Computed values

crystal; space group; system; theory; remark; bulk modulus B [GPa]
Si20H46N2O2Zn2; P-1, no. 2; -; SevenNet-l3i5+D3(BJ) (machine-learned potential); doubtful: it relaxed to a cell whose proportions differ from the given one's by over 8%; 10
NiCa3N2O; P4/mmm, no. 123; -; SevenNet-l3i5 (machine-learned potential); not the ground state; 81
NaSbTe2; R3m, no. 160; -; PET-OMat-S (machine-learned potential); -; 30
NiFr2H4; I4/mmm, no. 139; with the lattice vectors of Fr2PtH4; PET-MAD-S 1.6 (machine-learned potential); -; 9
Mn3Fe2IrSi6; C2/m; -; DFT-PBEsol; doubtful; 252
TiNAt; Pmmn, no. 59; with the lattice vectors of HfNAt; rev-vdW-DF2; -; 18
Al3PtTi2; P6_3/mmc, no. 194; -; EAM (force field); doubtful: it relaxed to a cell whose proportions differ from the given one's by over 8%; 99
ScLa5Sb6; C2/m, no. 12; -; PET-MAD-S 1.6 (machine-learned potential); -; 49